Crystal & System & Functional & Remark & +2/0 CTL with respect to the VBM of Si [eV] \\
\hline
an O vacancy near the interface of SiO2 on Si(001) (model 3) & 5.6 Å into the amorphous SiO2 from interface 1, at a site bonded to 2 Si & HISS & one site in one model; includes a wider rearrangement of the stack; not converged with the cell's size; the same calculation in HSE06 missed its lab check & 0.02 \\